Computed values

[revPBE] TaN (tantalum mononitride) (P-62m), (10-10) facet, thickness t = 11.9 Å: density of electronic states g(E) within roughly 0.2 eV on either side of the Fermi level = 0.327 states/eV per atom
[DFT-LDA] Al2GaCaAs (P3m1): density of electronic states g(E) within roughly 0.2 eV on either side of the Fermi level = 0.231 states/eV per atom
[r2SCAN meta-GGA] Al3Pt2Nb (Pmc2_1), (110) facet, thickness t = 11.2 Å: density of electronic states g(E) within roughly 0.2 eV on either side of the Fermi level = 0.493 states/eV per atom
[r2SCAN meta-GGA] MnP-type palladium monosilicide (Pnma), (100) facet, thickness t = 8.3 Å: density of electronic states g(E) within roughly 0.2 eV on either side of the Fermi level = 0.338 states/eV per atom
[r2SCAN meta-GGA] Sn (tin) (Fm-3m), (110) facet, thickness t = 3.4 Å (remark: doubtful): density of electronic states g(E) within roughly 0.2 eV on either side of the Fermi level = 0.606 states/eV per atom
[r2SCAN meta-GGA] NiPdGeSi (Pmn2_1), (100) facet, thickness t = 6.7 Å: density of electronic states g(E) within roughly 0.2 eV on either side of the Fermi level = 0.398 states/eV per atom
[optB86b-vdW] W (tungsten), (111) facet, thickness t = 4.6 Å (remark: doubtful): density of electronic states g(E) within roughly 0.2 eV on either side of the Fermi level = 0.632 states/eV per atom
[DFT (PBEsol)] ordered Ta0.5Nb0.5N (P-6m2), (11-20) facet, thickness t = 7.3 Å: density of electronic states g(E) within roughly 0.2 eV on either side of the Fermi level = 0.530 states/eV per atom